Calculated properties

Calculations on SnGeSSe (R3m) with MACE-MPA-0 (machine-learned potential) yield a lowest optical phonon at the zone centre (negative if imaginary) of 64.72 cm⁻¹.

With PBEsol, we obtain for Mg3CdO4 (P-6m2) an elastic constant C33 of 214.8 GPa, an elastic constant C44 of 73.30 GPa, a Poisson's ratio (Hill average) of 0.350, a longitudinal speed of sound in a polycrystal of 6.599 km/s, a transverse speed of sound in a polycrystal of 3.169 km/s and an elastic Debye temperature of 458.1 K.

With PBEsol, we obtain for CrNb2CN2 (Immm) ((010) in-plane biaxial strain of -1.5%) a net moment of 0.00 μB per atom.

With PBEsol, we obtain for Mo3Co (Pm-3n) (remark: without LO-TO splitting) a top optical phonon of 309 cm⁻¹.

With AM05, we obtain for Ag2HgBr2I2 (P1) a transverse speed of sound in a polycrystal of 0.915 km/s and an elastic Debye temperature of 93.45 K.

Calculations on Ba2Bi2O2S3 (C2/m) ((100) in-plane biaxial strain of -2.25%) with optB88-vdW yield a calculated band gap of 1.71 eV.

With MN15-L, we obtain for TaNbB4 (Pmmm) (1/1 superlattice) a calculated band gap of 0.00 eV.

With PBEsol, we obtain for SrMg6Ga2 (P4/mmm) an elastic constant C33 of 53.91 GPa, an elastic constant C44 of 31.54 GPa, a Poisson's ratio (Hill average) of 0.248, a longitudinal speed of sound in a polycrystal of 4.968 km/s, a transverse speed of sound in a polycrystal of 2.875 km/s and an elastic Debye temperature of 333.2 K.

With r²SCAN, we obtain for Sc4ZrCu (P4/mmm) a resistivity times mean free path, ρλ (along c) of 22.60 10⁻¹⁶ Ω m².

Calculations on SrLa2ZrO6 (R3) with HSE06 yield a mean electron mass of 0.56 electron masses.

With rVV10, we obtain for Pt3S2Se4 (P-3m1) an energy of formation of -0.38 eV per atom.

With HISS+SOC, we obtain for Ir2ZnAl (P4/mmm) a volume of 13.3 Å³ per atom.

Calculations on Ba4PoTe3 (Pm-3m) ((001) in-plane biaxial strain of +2.4%) with r²SCAN yield a density of 5.083 g/cm³, a mean distance to the nearest neighbour of 3.527 Å, a shortest distance from Ba to its first shell of neighbours of 3.527 Å, a longest distance from Ba to its first shell of neighbours of 3.634 Å and a strain normal to the (001) plane of -0.615 %.

Calculations on SnTeHBr (R3m) with HSE06+D3(BJ) yield an energy of formation of -0.02 eV per atom.

With r2SCAN+rVV10, we obtain for Nb5Zn (Cmmm) a density of states within about 0.2 eV of the Fermi level of 0.979 states/eV per atom.

With PET-OMat-S (machine-learned potential), we obtain for Al4PN3 (Pm-3m) an energy of formation of -0.52 eV per atom.

With r²SCAN, we obtain for GaAl3As2Sb2 (P-4m2) (with the lattice vectors of GaAl3P2Sb2) a mean distance to the nearest neighbour of 2.498 Å and a mean distance from the As site to its 4 nearest neighbours of 2.454 Å.

With HSE06, we obtain for HfAg5 (P4/mmm) (remark: without LO-TO splitting) a top optical phonon of 155 cm⁻¹.

With PBEsol, we obtain for Ni2Cd3 (P-3m1) a volume of 16.9 Å³ per atom.

Calculations on ScAlN2 (R-3m) ((0001) in-plane biaxial strain of +2%) with r²SCAN yield a calculated band gap of 0.88 eV.

With r²SCAN, we obtain for CaLaIr (P3m1) a volume of 33.3 Å³ per atom.

With PBEsol+D3(BJ), we obtain for Nowotny–Juza lithium zinc arsenide (under 3 GPa pressure) a volume of 15.7 Å³ per atom.

Calculations on MgAl3 (Pm-3m) with r²SCAN (remark: doubtful) yield a mean Fermi velocity of 13.47 10⁵ m/s.

Calculations on Pb3S2Se (P-3m1) with r²SCAN (remark: without LO-TO splitting) yield a top optical phonon of 231 cm⁻¹.